Simulation summary

Crystal	Space group	Case	Functional	Remark	Result
β-Si3N4	P63/m	Ir on Si's site, net spin 0 μB at charge -3 and 1 μB at charge -4	HISS	an unsure charge correction	ΔQ in the one-dimensional configuration coordinate diagram (-3/-4) 4.34 amu^½ Å; largest atomic displacement between the -3 and -4 charge states 0.26 angstrom
gas-phase ion-pair formation e⁻ + CF3C≡CF → C3F3⁺ + F⁻ + e⁻	-	parent molecule: tetrafluoropropyne	ωB97M-V//ωB97X-D3(BJ)	not checked against measurements	minimum energy thermochemically required for the reaction at 0 K 9.66 eV